DFT results

- HfTa<sub>2</sub>TiSi<sub>2</sub> (Pmc2<sub>1</sub>, #26): HSE06 hybrid DFT theoretical bandgap energy 0.0 eV
- K<sub>3</sub>Na<sub>3</sub>As<sub>2</sub>PH<sub>3</sub> (R3, #146): DD-RSH-CAM theoretical bandgap energy 2.0 eV
- TlCdSbBr<sub>6</sub> (P312, #149), (11-20) slab, 3.6 Å thick film: r2SCAN meta-GGA theoretical bandgap energy 2.4 eV
- ScPdAuZn (F-43m), (110) surface, 13.5 Å film: r2SCAN+D3(BJ) theoretical bandgap energy 0.0 eV